CdSnBiSb (I212121) was studied in r2SCAN+D3(BJ) (remark: doubtful: it includes the strain energy of another functional's geometry), where its mixing enthalpy with respect to I-42d CdSnBi2 and I-42d CdSnSb2 equals -0.279 meV per atom.